At the rSCAN level, orthorhombic AgCs4I3 (Cmmm, No. 65) (at 8 GPa) shows a volume per atom of 38.3 Å³/atom.